Calculations on the etch step (*Ge)SiH2Cl + HF(g) → *GeH + SiH2ClF(g) (HF breaking the last Si-Ge back bond) on H-covered Ge(111) with one adatom bound to each topmost Ge (1.25 nm² slab model) with transition-state theory on r2SCAN+rVV10 (remark: this method missed its lab check on barriers) yield a log10 of the reaction rate per free site in s⁻¹ from the gas phase at 1 Torr and 25 °C of -17.0, a log10 of the reaction rate per free site in s⁻¹ from the gas phase at 1 Torr and 250 °C of -8.6, a log10 of the reaction rate per free site in s⁻¹ from the gas phase at 1 Torr and 600 °C of -4.0, a decadic logarithm of the barrier-crossing rate constant in s⁻¹ from the adsorbed state at 25 °C of -11.6 and a decadic logarithm of the barrier-crossing rate constant in s⁻¹ from the adsorbed state at 250 °C of -1.7.